- a-TiO₂ slab with 4.1 surface OH per nm², reaction O-H* + hexyne → O-(hexyne·H)* (hexyne = 3-hexyne), 1.46 nm² surface unit cell: ωB97M-V//r2SCAN+rVV10 (remark: not checked against measurements; one patch of a glass that a learned potential made) ΔEr for forming the adsorbed products from the non-interacting reactants -1.24 eV
- gaseous ClCN, name: cyanogen chloride: PBE0-D3(BJ)//ωB97X-D3(BJ) (remark: this method's mean absolute error is over its lab check's limit) adiabatic EA 0.92 eV
- gaseous Co(MeCp)(C2H4)2: PBE0-D3(BJ) electric dipole moment 1.04 D, orbital energy of the HOMO -5.72 eV, theoretical energy difference between the LUMO and the HOMO 5.27 eV, zero-point energy (ZPE) 583.9 kJ mol⁻¹, molar entropy under standard conditions of pressure, 298 K 434 J/(mol K), ω of the strongest IR band (harmonic) 3141 cm^-1
- gas-phase reaction HfCl4 + cyclo[OSiH2OSiH2] → Hf(OSiH2OSiH2Cl)Cl3, second reactant: a molecular model of a siloxane ring of two Si; surface modeled: silica: transition-state theory with Eckart tunneling on r2SCAN-D4//ωB97X-D3(BJ) (remark: not checked against measurements; overstated, as the saddle lies below the reactants) common logarithm of the high-pressure limiting rate coefficient in cm³ molecule⁻¹ s⁻¹ at 100 °C -9.6, common logarithm of the high-pressure limiting rate coefficient in cm³ molecule⁻¹ s⁻¹ at 200 °C -9.8, common logarithm of the high-pressure limiting rate coefficient in cm³ molecule⁻¹ s⁻¹ at 300 °C -10.2, common logarithm of the high-pressure limiting rate coefficient in cm³ molecule⁻¹ s⁻¹ at 400 °C -10.7
- Lu-substituted wurtzite AlN (25% cation-site substitution), zero stress, one Al₃₆Lu₁₂N₄₈ SQS supercell, coherent switching path through the planar layered-hexagonal structure: HSE06 on r2SCAN+rVV10 geometries theoretical electronic band gap (at the transition state) 3.0 eV
- a-InGaZnO₄ at a low density of 4.75 g/cm³, O atom (bonded to 1 In, 1 Ga and 1 Zn; 2.68 Å from the defect) at interstitial H (charge -1; as a hydroxyl; nearest metals Ga at 2.4 Å, Zn at 2.6 Å, In at 2.6 Å, Ga at 3.0 Å and Ga at 3.1 Å): r2SCAN (remark: such values missed their lab check; a learned potential made the glass; metals trap two of the electrons, and in HSE06 such forms are almost never as stable as charge +1; includes a lasting rearrangement of the glass) oxygen-17 quadrupolar coupling C_Q 5.07 MHz, EFG asymmetry parameter η 0.46
- freestanding (011)-oriented ZrO₂ thin film 8 cation layers thick, cut from the ferroelectric orthorhombic Pca2_1 phase, c is the polar axis, no adsorbates, in-plane lattice allowed to relax, areas and surface polarity labels refer to the as-cut slab: HSE06 on r2SCAN+rVV10 geometries (remark: not checked against measurements; the film left that phase as it relaxed, and what it became depends on the search) slab energy in excess of the bulk crystal divided by the total area of both surfaces 0.855 J m⁻², energy difference E − Em (m: bulk monoclinic P21/c phase) 314.9 meV per cation, E_vac(P+ face) − E_vac(P− face) 0.00 eV
- epitaxial Al strained to the in-plane lattice of Pd(111), 1-ML overlayer: r2SCAN+rVV10 (remark: the program warned about an electronic state; the slab's magnetism may be an artefact) work function (WF) 4.57 eV, min. distance, first deposited layer to substrate palladium atoms 2.56 Å, Bader partial charge per atom in the first layer 0.88 e, top-layer spin magnetic moment per atom (Hirshfeld, absolute value) 0.01 Bohr magnetons
- bare (0001) face of alpha-phase Al₂O₃, reaction Al* + MoF6(g) → [1 Mo in Al's place, with 3 F adsorbed]* + AlF3(g) at a top Al atom (originally bonded to 3 O), surface unit cell of 1.37 nm²: RPBE//r2SCAN+rVV10 (remark: not checked against measurements) reaction energy for the conversion step -4.36 eV
- zb-GaN:Sc with Sc on 50% of cation sites, 0 GPa, Ga₂₄Sc₂₄N₄₈ quasirandom supercell, single configuration: r2SCAN (remark: not checked against measurements) energy difference from the wurtzite phase, E − E_wurtzite 30.4 meV per formula unit
- freestanding (011)-oriented HfO₂ thin film 8 cation layers thick, cut from the ferroelectric orthorhombic Pca2_1 phase, top and bottom surfaces each losing 3 O per 37 Å² cell and gaining 2 F per O lost, polar direction c: r2SCAN+rVV10 (remark: not checked against measurements) mean bond length of F bound to 1 cation (at the polarization's positive face) 1.88 Å, mean Bader charge of F bound to 1 cation (at the polarization's positive face) -0.66 e, ⟨M–F⟩ bond length of 2-coordinated F at the positive polar (P⁺) termination 2.16 Å, average Bader charge of F_2c on the P+ surface -0.76 e, ⟨M–F⟩ bond length of 3-coordinated F at the positive polar (P⁺) termination 2.25 Å, average Bader charge of F_3c on the P+ surface -0.77 e
- 4H-silicon carbide, Niᵢ defect, total magnetic moment 2 μB for q = +2 and 1 μB for q = +1, metastable configuration at q = +1: HISS (remark: this method missed its lab check) (+2/+1) charge transition level above the VBM 0.68 eV, (+2/+1) charge transition level below the CBM 3.00 eV
- amorphous SiO₂ with an areal OH density of 4.1 groups/nm², reaction O-SiH2I* + H2O → O-SiH2(OH)* + HI (co-reactant's ligand exchange; following O-H* + SiH2I2 → O-SiH2I* + HI; the grafted Si is bonded to one O of the surface), surface cell area 1.45 nm²: rev-vdW-DF2//r2SCAN+rVV10 (remark: r2SCAN+rVV10 missed its lab check on barriers; one patch of a glass that a learned potential made) forward reaction barrier from the adsorbed state 0.67 eV, ETS − E(separated reactants) 0.16 eV, reverse activation barrier measured from the adsorbed final state 0.82 eV
- gas-phase DI channel e⁻ + PbCl₃ → 2e⁻ + PbCl₂⁺ + Cl: ωB97M-V//ωB97X-D3(BJ) (remark: not checked against measurements) 0 K thermochemical limit for the reaction 11.06 eV
- gas-phase reaction [V(SH)4]2 → 2 V(SH)4: ωB97M(2)//PBE0-D3(BJ) (remark: not checked against measurements; a ground state's spin is unsure) 298 K dissociation enthalpy 104.4 kJ mol⁻¹
- reaction of gaseous IrF₆ with 4 Al(CH₃)₃(g) to give solid IrAl, 3 Al(CH₃)F₂(g) and 9 CH₃(g): RPBE//rev-vdW-DF2 (remark: this method missed its lab check, putting depositions too far uphill) ΔEel for the reaction -0.51 eV, ΔG at 200 °C with each gas at 1 bar -5.93 eV, ΔG at 300 °C with each gas at 1 bar -6.90 eV, ΔG at 400 °C with each gas at 1 bar -7.85 eV